Simulation summary

We ran MEAM (force field) on intermetallic Co7Pt3 [C2/m, monoclinic] and found that its lowest ω_opt(Γ) (< 0 if imaginary) is 93.51 cm-1. When Cd4HgSTe4 [R3m, rhombohedral] is calculated with Stillinger-Weber (force field), the lowest ω_opt(Γ) (< 0 if imaginary) is 29.07 cm-1.